crystal	space group	case	method	remark	result
amorphous oxide with a metal composition of In:Ga:Zn = 3:2:1	-	10 O atoms (those within 4 Å of the defect) at interstitial H (charge -1; as H on metal; nearest metals In at 1.7 Å, In at 2.0 Å, Ga at 2.6 Å, Ga at 2.7 Å and Ga at 3.5 Å)	r²SCAN	not checked against measurements; a learned potential made the glass; usually not the lowest form at this charge; without the cell's charged background, about 0.2 eV higher per unit of positive charge	mean O 1s binding energy shift in the initial-state approximation, relative to the same atoms without the defect -0.04 eV
gaseous WH6	-	name: tungsten hexahydride	ωB97M-V without VV10//ωB97X-D3(BJ)	not checked against measurements	mean static electronic polarisability 7.26 Å^3
a-TiO2 (4.1 OH/nm²) bearing O-MoO2Cl* from O-H* + MoO2Cl2 → O-MoO2Cl* + HCl	-	H2 adsorbed, 1.46 nm² surface unit cell	r²SCAN+rVV10	one patch of a glass that a learned potential made; the precursor's own reaction is doubtful	adsorption-induced change in cell dipole moment, positive with the positive end outward 0.01 e Å; zero-point vibrational energy correction to E_ads 0.03 eV; molar entropy of adsorption (harmonic) at 250 °C and 1 bar -56 J/(mol K)
Lu-Ir compound Lu3Ir	#62	r2SCAN cell and atomic positions, with b > a > c	r²SCAN + Boltzmann transport with a constant mean free path	this method missed its lab check; the mean Hall coefficient's sign depends on the scattering that is assumed; the bands' parts of the mean Hall coefficient nearly cancel, so unequal scattering could change even its sign	weak-field ordinary Hall coefficient at 295 K with the magnetic field along the a axis -5.99 ×10⁻¹⁰ m³/C; ordinary Hall coefficient R_0 at 295 K in a weak field parallel to b (negative for electron-like carriers) 3.08 ×10⁻¹⁰ m³/C; low-field ordinary R_H (295 K, H ∥ c) -2.71 ×10⁻¹⁰ m³/C; directional mean of the ordinary Hall coefficient for ω_cτ ≪ 1 at 295 K (R_H < 0 for electrons) -1.87 ×10⁻¹⁰ m³/C
the reaction AlBrI3* → AlBrI2* + I* on Al-terminated Al3Ta(110)	-	-	harmonic transition-state theory on RPBE//rev-vdW-DF2	a bond is so stretched that an adsorbate may be little more than its pieces; an earlier saddle may be higher	log10(k_1/s⁻¹), forward step, T = 200 °C 11.7; log10(k_1/s⁻¹), forward step, T = 300 °C 11.8; log10(k_1/s⁻¹), forward step, T = 400 °C 11.8
amorphous HfO2 with 6.7 OH per nm²	-	reaction [C6H6N]* + HfCp2Cl2 → Cl* + [C6H6N]Hf(C5H5)2Cl (HfCp2Cl2 = dichlorobis(cyclopentadienyl)hafnium) at a full inhibitor layer of aniline (bound by aniline + OH* → C6H6N* + H2O; 4.2 per nm²), less one molecule per cell,, 1.19 nm² cell, gas at 10 Pa	transition-state theory on HSE06-D3(BJ)//r²SCAN+rVV10	not checked against measurements; from a constrained structure, not a true saddle; one patch of a glass that a learned potential made; with estimated vibrations	log10 of the site-normalised net rate (s⁻¹) at 150 °C, parallel reactions not considered -15.4; log10 of the site-normalised net rate (s⁻¹) at 250 °C, parallel reactions not considered -12.6; log10 of the site-normalised net rate (s⁻¹) at 350 °C, parallel reactions not considered -10.6
Al	#225	hydrogen interstitial (H_i), competing low-energy geometry, H–Al coordination number 6, d(H–nearest ideal Al site) = 1.99 Å	r²SCAN	not checked against measurements	relative energy E_rel with respect to the site most favoured by r2SCAN (H with 4 neighbouring Al, no zero-point correction) 0.12 eV
polar orthorhombic (Pca21) ZrO2 with La on 6.25% of the cation sites and Nb on 6.25% of the cation sites	-	coherently strained (001) film, 0% biaxial, disorder represented by one Zr28La2Nb2O64 quasirandom cell, single ferroelectric domain, 1-axis long, 3-axis parallel to the fluorite-referenced polarization	DFT-LDA	not checked against measurements	e33 piezoelectric coefficient -2.04 C/m²; e31 piezoelectric coefficient -1.41 C/m²; e32 piezoelectric coefficient -1.67 C/m²; e15 piezoelectric coefficient -0.18 C/m²; e24 piezoelectric coefficient 0.87 C/m²
gas-phase reaction WCl3 → WCl2 + Cl	-	-	RPBE//PBE0-D3(BJ)	a ground state's spin is unsure	molar reaction enthalpy at 298 K 413.6 kJ/mol
amorphous InGaZnO4 of low density (5.24 g/cm³)	-	O atom (bonded to 2 In and 1 Zn; 2.73 Å from the defect) at an O vacancy (charge 0; the missing O was bonded to 1 In, 2 Ga and 1 Zn; nearest metals Zn at 1.7 Å, Ga at 1.8 Å, Ga at 1.9 Å, In at 2.5 Å and Zn at 3.7 Å)	HSE06 on r²SCAN geometries	such values missed their lab check; a learned potential made the glass	¹⁷O quadrupolar coupling constant C_Q 4.65 MHz
unimolecular decomposition of the free ZrBr3 cation to Br + ZrBr2⁺	-	-	ωB97M-V//ωB97X-D3(BJ)	not checked against measurements	E_diss at 0 K 3.88 eV
an extra Be atom in amorphous Ti42C17N41	-	relaxed from the largest voids, mean over sites	RPBE on r²SCAN geometries	the same calculation in r2SCAN missed its lab check; a learned potential made the glass; other atoms move most in some hops; some hops end in hardly any well; some hops don't start from their lowest state; single hops understate the barrier to diffusion	E_m of the easiest single hop 0.60 eV; saddle-point energy of the lowest-barrier hop relative to bulk Be 0.19 eV
Al2SiO5 in the amorphous state	-	one N2 molecule	PBE0-D3(BJ) on r²SCAN+rVV10 geometries	not checked against measurements; a learned potential made the glass; in some cells a lower path may be missing, or counted from a lower form of the glass, or the top is approximate, as no saddle converged	median E_a for diffusion (highest transition state on the easiest route through the glass vs. the most stable site, n = 5 cells) 2.71 eV
H2S adsorbate on the clean (111) surface of gold	-	associative (non-dissociative) adsorption at 0.86 nm⁻²	r²SCAN+rVV10	the real surface's reconstruction is left out	total Bader charge summed over the adsorbate atoms, net of nuclear charge 0.18 e; change in surface work function due to the adsorbate -0.56 eV
amorphous In-Zn oxide (In:Zn = 1:3)	-	In atom (bonded to 5 O; 2.36 Å from the defect) at interstitial H (charge -1; as a hydroxyl; nearest metals Zn at 2.2 Å, In at 2.4 Å, Zn at 2.5 Å, In at 2.6 Å and Zn at 2.6 Å)	HSE06 on r²SCAN geometries	such values missed their lab check, which had only other elements; a learned potential made the glass; it may ionize in a larger cell; metals trap two of the electrons, and in HSE06 such forms are almost never as stable as charge +1; includes a lasting rearrangement of the glass	¹¹⁵In NQCC (C_Q) 229 MHz
free pair of neutral calcium and ruthenium atoms	-	lowest-lying state found, measured from the free-atom dissociation limit	scalar-relativistic Hartree-Fock	not checked against measurements	interaction energy at a separation of 0.25 Å 9238.6 eV; interaction energy at a separation of 0.3 Å 6158.4 eV; interaction energy at a separation of 0.35 Å 4192.0 eV; interaction energy at a separation of 0.4 Å 2912.6 eV; interaction energy at a separation of 0.45 Å 2095.0 eV; interaction energy at a separation of 0.5 Å 1546.2 eV
Y-doped monoclinic Hf0.5Zr0.5O2 (P21/c) with Y on 12.5% of cation sites and charge-compensating vacancies on 3.12% of O sites	-	lattice-matched to the polar phase's (001) plane under +2% biaxial strain, own minimum-energy orientation, cation disorder from a single Hf14Zr14Y4O62 SQS	r²SCAN+rVV10	not checked against measurements	direction-averaged clamped-strain static permittivity 18.1; clamped out-of-plane static permittivity, with the long and twofold axes both in the film plane 20.2; average high-frequency dielectric constant ε_∞ 4.57; lowest principal static dielectric constant at constant strain 15.8; intermediate principal static κ at fixed strain 18.4; maximum principal value of the clamped static dielectric tensor (constant strain) 20.2
bare Ru(0001)	-	reaction RuCp2 → C10H9Ru* + H* (by C-H scission; RuCp2 = bis(cyclopentadienyl)ruthenium) at a full inhibitor layer of 3-hexyne (bound by hexyne → C6H9* + ½ H2; 3.2 per nm²), 1.57 nm² cell	r²SCAN+rVV10	the inhibitors move aside, over an unknown barrier	QTAIM charge of the reacting C atom at the transition state -0.28 e; QTAIM charge of the reacting H atom at the transition state 0.03 e
rutile GeO2	-	boron dopant on an oxygen site (B_O)	HSE	an unsure finite-size correction; the host's gap may be too narrow	transition level ε(5+/3+) measured from the VBM 2.03 eV; transition level ε(5+/3+) measured down from the CBM 1.78 eV
Si(100)-(2×1), with one H on each dimer atom	-	reaction Ru(chd)(CO)3 → Ru(chd)(CO)2* + CO (Ru(chd)(CO)3 = tricarbonyl(1,3-cyclohexadiene)ruthenium), 1.18 nm² cell, gas at 10 Pa	transition-state theory on optB88-vdW//r²SCAN+rVV10	r2SCAN+rVV10 missed its lab check on sticking probabilities	log10 of the site-normalised net rate (s⁻¹) at 150 °C, parallel reactions not considered -9.9; log10 of the site-normalised net rate (s⁻¹) at 250 °C, parallel reactions not considered -8.1; log10 of the site-normalised net rate (s⁻¹) at 350 °C, parallel reactions not considered -6.8; log10 of the site-normalised net rate (s⁻¹) at 450 °C, parallel reactions not considered -5.8
amorphous SiO2 with 4.1 OH per nm²	-	MoOCl4 adsorbed on a full inhibitor layer of (dimethylamino)trimethylsilane (bound by SiMe3(NMe2) + H* → SiC3H9* + C2H7N; 2.8 per nm²), less one molecule per cell,, 1.45 nm² cell	transition-state theory on optB88-vdW//r²SCAN+rVV10	not checked against measurements; one patch of a glass that a learned potential made; the slab has a lower form; with estimated vibrations	Arrhenius desorption activation energy of the intact molecule at 400 °C 0.67 eV; lg(k_des/s⁻¹), molecular desorption, T = 250 °C 10.1; lg(k_des/s⁻¹), molecular desorption, T = 400 °C 11.6; lg(k_des/s⁻¹), molecular desorption, T = 550 °C 12.5
elementary step CH3NCH* → CH3NC* + H* on the Si-terminated (011) surface of MnP-type RhSi (axes b < a < c)	-	-	rev-vdW-DF2	this method missed its lab check	forward activation barrier from the adsorbed reactant 1.19 eV
reaction MoCp(CO)2(NO)* + H* → Mo(CO)2(NO)* + CpH* on Mo(321)	-	-	optB88-vdW//rev-vdW-DF2	the same calculation in rev-vdW-DF2 missed its lab check; only an estimate, as no saddle converged; further bonds break past the saddle	reaction barrier referenced to the separately adsorbed reactants 1.50 eV
the gas-phase reaction Cu(dmamp)2 → Cu(dmamp) + dmamp	-	dmamp: 1-dimethylamino-2-methyl-2-propoxo	a collision-limit estimate on PBE0-D3(BJ)	not checked against measurements	log10 k_∞ (s⁻¹), upper bound, 200 °C -16.8; log10 k_∞ (s⁻¹), upper bound, 300 °C -10.0; log10 k_∞ (s⁻¹), upper bound, 400 °C -5.3